Simulation summary

[DFT (r2SCAN)] Ga2AlN2P [Cm], Hg_Ga center (site 2 of 4), dopant: Hg, 12.5%: lattice parameter a = 17.67 Å, unit-cell parameter b = 3.380 Å, unit-cell parameter c = 5.719 Å, average bond length at the dopant site (4 nearest neighbors) = 2.310 Å, per-atom volume change ΔV/V0 = 2.352 %
[PBE+D3(BJ)] BiSbSe2Te [R3m], sheet, 3 layers: average nearest-neighbor distance = 2.904 Å, separation of the outermost nuclei along the surface normal = 26.48 Å, average interlayer spacing = 9.631 Å
[PBE+D3(BJ)] ordered Hf0.4Zr0.2Ti0.4S2 [C2], sheet, layer number N = 1: EA = 5.52 eV
[DFT (LDA)] YScN2 [P4/mmm], (110) face, 4.7 Å slab: ionization energy = 3.17 eV
[SevenNet-l3i5 (machine-learned potential)] ordered CdS0.2Se0.8 [R3m], (11-20) face, 8.7 Å slab: surface formation energy = 0.27 J m⁻²
[DFT (r2SCAN)] ordered Hf0.8Zr0.2N [C2/m]: density of electronic states g(E) within roughly 0.4 eV on either side of the Fermi level = 0.299 states/eV per atom
[DFT-PBEsol] TaSiC2 [P3m1]: lattice parameter a = 3.199 Å, unit-cell parameter c = 16.45 Å
[DFT (LDA)] ordered W0.5Mo0.5Se2 [P-3m1], Sc_W center, 1/6 substitution (remark: doubtful: it includes the strain energy of another functional's geometry): ΔE_sub = -0.37 eV
[DFT-PBE] Ga2ScN3 [P63mc]: lattice parameter a = 3.316 Å, unit-cell parameter c = 16.02 Å
[EAM (force field)] CoNiCu [C2/m]: bulk modulus K = 155 GPa
[DFT-PBE] MnNbO4 [Cmmm]: maximum atom-resolved spin moment = 3.412 μB
[DFT (LDA)] IrSbS [Pmn2_1], (100) face, 9.6 Å slab: surface formation energy = 1.73 J m⁻²
[DFT (LDA)] GeSb2Se4 [R3m]: calculated Eg = 0.17 eV
[DFT-PBEsol] CrFeSb2 [P-3m1], (10-10) face, 3.4 Å slab: surface formation energy = 1.25 J m⁻²
[PET-OMat-S (machine-learned potential)] Cr3Si-type Nb3Al, Mo_Nb center, 1/24 substitution: ΔE_sub = -0.07 eV
[optB88-vdW] β-Si3N4, (0001) face, 7.3 Å slab (remark: doubtful: it includes the strain energy of another functional's geometry): surface formation energy = 2.99 J m⁻² [observed: Si3N4 (phase not stated): mean surface energy = 1.8 J/m² (clean powder surface)]
[PET-OMAD-S+D3(BJ) (machine-learned potential)] AgBiS2 [R-3m], (11-20) surface, 4.0 Å film: surface formation energy = 0.68 J m⁻²
[RPBE] monoclinic HfO2 [P2_1/c], neutral Vac_Hf center, supercell of 24 atoms: total spin magnetic moment of the cell = 4 μB, maximum atom-resolved spin moment = 0.693 μB
[DFT-PBEsol] KTiZrSnO6 [Cm]: heat of formation = -2.39 eV atom⁻¹
[HSEsol] diamond cubic Si [Fd-3m], (111) surface, 15.7 Å film, hydrogen-capped: calculated minimum direct band gap = 2.353 eV [observed: bulk Si (diamond, Fd-3m): smallest direct gap = 3.4 eV (approximate)]
[DFT-PBEsol] B6P5As [Cm], neutral Vac_P center (site 4 of 5), supercell of 36 atoms (remark: doubtful: the moment doesn't fit the electron count, so bands are partly filled on this k-mesh): calculated largest spacing between adjacent energy levels near the Fermi level = 0.680 eV, calculated electronic gap between occupied and empty levels = 0.000 eV
[rev-vdW-DF2] GeBiSb3Te7 [P3m1], Si_Sb center (site 3 of 3), 1/9 substitution: lattice parameter a = 4.291 Å, unit-cell parameter c = 23.63 Å, average bond length at the dopant site (6 nearest neighbors) = 2.970 Å, per-atom volume change ΔV/V0 = -1.537 %
[hybrid DFT (HSE06)] ordered Hf0.5Zr0.5O2 [Pc], (010) face, 10.5 Å slab (remark: doubtful: the cells may differ in a second way, such as a distortion that only some of them made, so their differences needn't come from the stated change): EA = 2.75 eV
[DFT-PBEsol] ordered InAl0.5Ga0.5O3 [Cm]: mean bond length at the Al site for 4-fold coordination = 1.928 Å
[DFT-PBE] FeSb2 [Pnnm], (010) face, 12.9 Å slab (remark: doubtful): work function φ = 4.63 eV
[r2SCAN+D3(BJ)] beta-LiAl [Fd-3m], (110) surface, 6.7 Å film (remark: doubtful): density of electronic states g(E) within roughly 0.2 eV on either side of the Fermi level = 0.233 states/eV per atom
[DFT-PBE] LiAg, (001) film, about 9 Å thick: calculated Eg = 0.00 eV
[PBE+rVV10L] Nb3Mo4 [C2/m], (001) face, 21.3 Å slab: work function φ = 3.75 eV
[DFT (LDA)] AlB3N4 [Pm], Hg substituting for Al, 1 in 4 (remark: doubtful: it includes the strain energy of another functional's geometry): ΔE_sub = 6.24 eV
[DFT-PBE] TaAl [R-3m], (10-10) face, 5.9 Å slab: work function φ = 4.13 eV
[DFT-PBEsol] SnGe4Se2Te3 [Cm], As substituting for Se (site 2 of 2), 1 in 6 (remark: doubtful): ΔE_sub = 0.68 eV
[PET-OMat-S (machine-learned potential)] BaH2 [Pnma], (001) surface, 3.9 Å film: surface formation energy = 0.41 J m⁻²